SiMnSe4 (space group C2/m, #12) (+0.5% isotropic strain within the (100) plane) was studied in HSE06, where its average DOS within approximately ±0.2 eV of the Fermi level equals 0.106 states/eV per atom, its spin polarization ratio near the Fermi energy equals 65.56 % and its maximum site-projected spin moment equals 3.735 Bohr magnetons. ScAl3C3 (space group P63/mmc, #194) was studied in HSE12s, where its electron band mass equals 0.36 m0. C2N4O4Se3 (space group C2/c, #15) was studied in LDA, where its electron band mass equals 2.14 m0. NbNi4 (space group I4/m) was studied in SevenNet-0 (machine-learned potential), where its elastic constant C44 equals 84.32 GPa, its ν_VRH equals 0.377, its longitudinal wave speed cL in a polycrystal equals 5.650 km s⁻¹, its polycrystalline shear wave velocity equals 2.509 km s⁻¹ and its elastic Debye temperature θD equals 368.0 K. C7H8N4Te (space group P21, #4) (-2% isotropic strain within the (010) plane) was studied in LAK, where its computed VBM–CBM gap equals 1.85 eV. Within r2SCAN+SOC, Zn6Te5Se (space group C2/m) is found to have a heat of formation of -0.27 eV per atom. Within r2SCAN, Cd2SnS3 (space group C2/m, #12) (Immm configuration) is found to have an average DOS within approximately ±0.4 eV of the Fermi level of 0.095 states/eV per atom. Within r2SCAN, HfTi2Cr2N5 (space group R3m, #160) (-1.2% isotropic strain within the (10-10) plane) is found to have an average DOS within approximately ±0.2 eV of the Fermi level of 0.282 states/eV per atom, a spin polarization ratio near the Fermi energy of -25.65 %, a maximum site-projected spin moment of 2.373 Bohr magnetons, an energy relative to the unstrained structure of 4.971 meV/atom and an average in-plane stress (σxx + σyy)/2 (tensile > 0) of -6.976 GPa. VHf2SeS5 (space group Cm, #8) (at 2 GPa) was studied in PBEsol, where its average DOS within approximately ±0.2 eV of the Fermi level equals 0.470 states/eV per atom, its spin polarization ratio near the Fermi energy equals 91.99 % and its maximum site-projected spin moment equals 1.408 Bohr magnetons. MnP-type MoAs (-2% isotropic strain within the (001) plane) was studied in MS1, where its average DOS within approximately ±0.2 eV of the Fermi level equals 0.504 states/eV per atom. Within PET-OMAD-S (machine-learned potential), Sc2MoO6 (space group I-42m, #121) is found to have a min. optical phonon freq. at Γ (imag. as negative) of 97.69 cm⁻¹. Within rev-vdW-DF2, Cs2O (space group R-3m, #166) is found to have a heat of formation of -1.18 eV per atom. Experiment gives Cs2O (hexagonal, R-3m) a formation enthalpy of -346 kJ/mol (298 K). N2O (space group Pnma, #62) (+1.12% shear deformation between [001] and [100]) was studied in r2SCAN+D3(BJ), where its electron band mass equals 1.89 m0. Ca2SnO4 (space group Fddd, #70) was studied in PBEsol, where its median optical transition energy E_med equals 7.909 eV. Within r2SCAN+rVV10, HfZr4Se5Te5 (space group P3m1, #156) is found to have a mean atomic volume of 28.3 Å³/atom. Within PET-OMAD-S (machine-learned potential), Mg4Rh2PtAu (space group R-3m, #166) (+1% isotropic strain within the (0001) plane) is found to have a mean atomic volume of 15.4 Å³/atom. O (space group C2/m, #12) (at 6 GPa) was studied in PBEsol+D3(BJ), where its mean atomic volume equals 9.3 Å³/atom. Within PBEsol, Eu2BiSb2 (space group Immm, #71) (at 1 GPa) is found to have a magnetic moment per atom of 2.72 Bohr magnetons per atom. Mg3La3NiPd2 (space group P-62m, #189) (+2% isotropic strain within the (10-10) plane) was studied in MACE-MPA-0 (machine-learned potential), where its energy relative to the unstrained structure equals 4.766 meV/atom and its average in-plane stress (σxx + σyy)/2 (tensile > 0) equals 1.541 GPa. Ni2VTaO6 (space group R3, #146) was studied in r2SCAN, where its heat of formation equals -2.21 eV per atom. SnZnTe2 (space group P63mc) was studied in MVS, where its hole effective mass (harmonic mean over directions) equals 0.284 m0. Within r2SCAN, Li2CrBr4 (space group C2/m, #12) is found to have a magnetic moment per atom of 0.00 Bohr magnetons per atom. CsRbNbCl4Br2 (space group I-4m2, #119) was studied in r2SCAN, where its cell parameter a equals 7.369 Å, its c lattice constant equals 10.37 Å, its theoretical density equals 3.616 g cm⁻³, its mean nearest-neighbour distance equals 2.734 Å, its shortest bond length from Cs to its first coordination sphere equals 3.680 Å and its distance from Cs to its farthest first-shell neighbor equals 3.685 Å. Li2CdGeSe3Te (space group Cm, #8) was studied in HSE06 (remark: doubtful: it includes the strain energy of another functional's geometry), where its heat of formation equals -0.80 eV per atom.